Calculated properties

When COTe [R3m, No. 160] (under 0.5 GPa) is calculated with HSE06+D3, the volume is 27.4 Å3/atom.
We ran HSE06+D3 on Si2S3Se [P1] (P1 order) and found that its volume is 27.2 Å3/atom.
We ran r2SCAN on BaZrN2 [P4/nmm] (+1.5% uniaxial strain along [001]) and found that its volume is 18.4 Å3/atom.
We ran PET-OMat-S (machine-learned potential) on In3Al2Sb3As2 [Cm, No. 8] and found that its volume is 30.8 Å3/atom.
We ran PBEsol on Mn2IrRh2PtAl2 [P-4m2, No. 115] and found that its volume is 13.6 Å3/atom.
We ran r2SCAN+D3(BJ) on HfZr3S3Se5 [Cm, No. 8] and found that its volume is 24.5 Å3/atom.
We ran r2SCAN-L on Zr2Ni4ZnAl [P-3m1, No. 164] and found that its volume is 14.5 Å3/atom.
We ran r2SCAN+D3(BJ) on Hf2VS6 [R-3, No. 148] (under 2 GPa) and found that its volume is 19.6 Å3/atom.
We ran r2SCAN on PdCu2Sn4 [R-3m] and found that its volume is 20.4 Å3/atom.
When YCuO3 [R-3c, No. 167] is calculated with MACE-MPA-0 (machine-learned potential), the volume is 11.0 Å3/atom.
We ran PBEsol on Ge4STe3 [R3m, No. 160] (+1% isotropic strain within the (0001) plane) and found that its volume is 25.2 Å3/atom.
When HfVPt2Se8 [P2/m] (no spin) is calculated with r2SCAN+D3(BJ), the volume is 22.3 Å3/atom.